- clean surface of Al<sub>2</sub>O<sub>3</sub> in the amorphous phase, surface Al atom (bonded to 3 O, and to Cl of the adsorbate; 0.2 Å below the adsorbate-free surface's top heavy atom) beside intact adsorbed BCl3, surface concentration Γ = 0.90 nm⁻²: HSE06 ΔSCF on r2SCAN+rVV10 geometries (remark: its lab check passed, but had no case like this; one small patch, and a learned potential made the glass; at best metastable, as a reacted form is lower; a bond of the surface opens) core-level Al 2p3/2 binding-energy shift (relative to the substrate's own line) -0.51 eV